Calculated properties

the study of a defect (r2SCAN, along one configuration coordinate) run on Mg3ZnS4 [Pmn21], Li on Zn's site finished: defect luminescence FWHM at 300 K = 0.49 eV, Huang-Rhys factor of the defect = 21.4
the study of a defect (r2SCAN, along one configuration coordinate) run on RbSr3AsI4 [P21/m], Te on the I site finished: defect luminescence FWHM at 300 K = 0.40 eV, Huang-Rhys factor of the defect = 36.4
the study of a defect (r2SCAN, along one configuration coordinate) run on Zn2Al2Se5 [P21], As on the Se site finished: defect luminescence FWHM at 300 K = 0.35 eV, Huang-Rhys factor of the defect = 15.7
the study of a defect (r2SCAN, along one configuration coordinate) run on BaPbSe2 [P21/c], K on the Ba site finished: defect luminescence FWHM at 300 K = 0.33 eV, Huang-Rhys factor of the defect = 23.9
the study of a defect (r2SCAN, along one configuration coordinate) run on CaIn2S4 [Cccm], Cd on the In site finished: defect luminescence FWHM at 300 K = 0.42 eV, Huang-Rhys factor of the defect = 27.4
the study of a defect (r2SCAN+rVV10, along one configuration coordinate) run on As2S11 [P1], P on the S site finished: defect luminescence FWHM at 300 K = 0.33 eV, Huang-Rhys factor of the defect = 11.6
the study of a defect (r2SCAN, along one configuration coordinate) run on Ba3PtZrSe2S4 [Cc], Na on the Ba site finished: defect luminescence FWHM at 300 K = 0.42 eV, Huang-Rhys factor of the defect = 29.3
the study of a defect (r2SCAN, along one configuration coordinate) run on Mg2CdS3 [Cmc21], Na on the Mg site finished: defect luminescence FWHM at 300 K = 0.40 eV, Huang-Rhys factor of the defect = 18.8